Computed values

Compound, Symmetry, Method, Remark, Elastic Debye temperature [K]
ScTiCo2, Fm-3m, PBEsol, -, 437.8
SiGe4C3, I-42m, r2SCAN, -, 643.8
Ba5CaO6, C2/m, rigid-ion Morse (force field), -, 290.2
YSc2Cu, Cmcm, PBEsol, -, 269.8
Sc6S5, C2/m, r2SCAN, -, 485.8
Fe2Co, P-3m1, PBEsol, -, 525.5
Mg2Zn3STe4, R3m, PBEsol, -, 227.1
Cr3Pt3Au2, Cmmm, PET-OMat-S (machine-learned potential), not the ground state, 250.8
Tl4SSe, P-1, r2SCAN, -, 101.3
LiAgGa2S4, I-4, PBEsol, -, 292.5
Nb2WSi6, C222, HSE06, -, 663.8
VCr2CoRh4, I4/mmm, SevenNet-0 (machine-learned potential), -, 307.9
Zn4HfSn3O12, P-1, MACE-MPA-0 (machine-learned potential), -, 495.6
SrGaAlS4, P4/nbm, PBEsol, -, 315.5
CsRbBi2O5, P1, PBEsol, -, 145.6
Co12Ni3Pd, P-6m2, PET-OMat-S (machine-learned potential), -, 464.8
Co2NiPtB4, Cm, r2SCAN, -, 538.8
Ti3MoPt, Cmcm, PBEsol, -, 412.7
ordered HgS0.4Se0.6, Cm, PET-MAD-S 1.6 (machine-learned potential), -, 143.8
Sc6Sb3AsSe2, C2/m, PBEsol, -, 350.4
Tl5In3C6, Pm, PET-MAD-S 1.6 (machine-learned potential), -, 262.7
MnFeTi3O8, Cm, MACE-MPA-0 (machine-learned potential), not the ground state, 463.7
Ta4Mo3Ir, Pmmm, HSE06, -, 347.8
MgCo2P2, Fmmm, PBEsol, -, 536.6